Calculated properties

* Mo3TaSe4Te4 [P1], neutral Te antisite on the Se site (site 2 of 4), 24 atoms per supercell, pure elements as reference: rVV10 (remark: doubtful: it relaxed to a cell whose proportions differ from the given one's by over 8%) energy of formation 0.8 eV
* Ni2Pt3Co [C2/m], neutral Co antisite on the Ni site (site 2 of 3), 36 atoms per supercell, pure elements as reference: DFT (r2SCAN) energy of formation -0.1 eV
* RhCuCa3O6 [C2/c], neutral interstitial O, 44 atoms per supercell, pure elements as reference: DFT (r2SCAN) (remark: doubtful: it includes the strain energy of another functional's geometry) energy of formation 0.5 eV
* RhMo5Nb6 [C2/m], neutral vacant Mo site (site 3 of 3), 24 atoms per supercell, pure elements as reference: hybrid DFT (HSE06) (remark: doubtful: it includes the strain energy of another functional's geometry) energy of formation 2.9 eV
* AgScNa2F6 [R3], neutral Ag antisite on the Na site (site 1 of 2), 30 atoms per supercell, pure elements as reference: DFT (r2SCAN) energy of formation 3.9 eV
* Pt3CaP [Pm], neutral vacant Ca site, 30 atoms per supercell, pure elements as reference: DFT (PBEsol) energy of formation 3.7 eV
* Al5W [P-1], neutral vacant Al site (next to 9 Al and 3 W), 36-atom simulation cell, W-rich chemical potentials: hybrid DFT (HSE06) (remark: doubtful: it includes the strain energy of another functional's geometry) energy of formation 0.9 eV
* CuB2SnO6 [P-1], neutral Cu antisite on the B site, 30 atoms per supercell, pure elements as reference: DFT (PBEsol) energy of formation 6.8 eV
* AuNaS2O8 [P2_1/c], neutral S antisite on the Au site, 48 atoms per supercell, pure elements as reference: r²SCAN+rVV10 (remark: doubtful: it includes the strain energy of another functional's geometry) energy of formation 0.9 eV
* ordered SnS1.5Te0.5 [P3m1], neutral interstitial Sn, 24 atoms per supercell, pure elements as reference: HSE06+D3(BJ) (remark: doubtful: it includes the strain energy of another functional's geometry) energy of formation 0.0 eV
* VK2FCl4 [P4/mmm], neutral vacant F site, 32 atoms per supercell, pure elements as reference: DFT (PBEsol) energy of formation 5.0 eV
* PdPbF6 [R-3m], neutral Pb vacancy, 32-atom cell, from the pure elements: MACE-MPA-0 (machine-learned potential) energy of formation 6.9 eV
* AlPt4La2Ge3 [P-4m2], neutral Pt antisite on the Ge site (4-fold site), 30 atoms per supercell, pure elements as reference: DFT (PBEsol) energy of formation 1.0 eV
* Ga3Rh4Sc [Pmmm], neutral vacant Rh site (next to 6 Ga, 6 Rh and 2 Sc), 32 atoms per supercell, pure elements as reference: hybrid DFT (HSE06) (remark: doubtful: it includes the strain energy of another functional's geometry) energy of formation 2.2 eV
* V2CS [R-3m], neutral vacant vanadium site, 28 atoms per supercell, pure elements as reference: DFT (LDA) (remark: doubtful: it includes the strain energy of another functional's geometry) energy of formation 2.7 eV
* Zr3Hf4N7 [C2/m], neutral vacant Hf site (site 2 of 2), 42 atoms per supercell, pure elements as reference: N12 (remark: doubtful: it includes the strain energy of another functional's geometry) energy of formation 3.5 eV
* AlCuAg2Se4 [I-4], neutral vacant Ag site (site 1 of 2), 32 atoms per supercell, pure elements as reference: DFT (r2SCAN) energy of formation 1.3 eV
* Ni3PtGeSi3 [R3], neutral vacant Ge site, 32 atoms per supercell, pure elements as reference: DFT (PBEsol) energy of formation -0.9 eV
* Ca3AuAl3Ge2 [P31m], neutral B interstitial, 27-atom cell, from the pure elements: DFT (r2SCAN) energy of formation 2.0 eV
* Co9V2Ti [P4/mmm], neutral vacant Co site (site 1 of 4), 48 atoms per supercell, pure elements as reference: DFT (r2SCAN) energy of formation 2.1 eV
* Sn3InLa12 [P4/mmm], neutral vacant Sn site (site 2 of 2), 32 atoms per supercell, pure elements as reference: r²SCAN+D3(BJ) (remark: doubtful: it includes the strain energy of another functional's geometry) energy of formation 4.3 eV
* Zr3Hf4N8 [C2/m], neutral vacant Zr site (site 1 of 2), 30 atoms per supercell, pure elements as reference: hybrid DFT (HSE06) (remark: doubtful: it includes the strain energy of another functional's geometry) energy of formation 4.3 eV
* λ-MnO2, neutral F interstitial, 24-atom simulation cell, O-rich chemical potentials: GAM (remark: not the ground state; doubtful: it includes the strain energy of another functional's geometry) energy of formation 2.0 eV
* ordered Mg0.25Cd0.75Se0.25Te0.75 [P3m1], neutral vacant Cd site (next to 1 Se and 3 Te), 32 atoms per supercell, pure elements as reference: DFT (PBEsol) (remark: doubtful) energy of formation 2.6 eV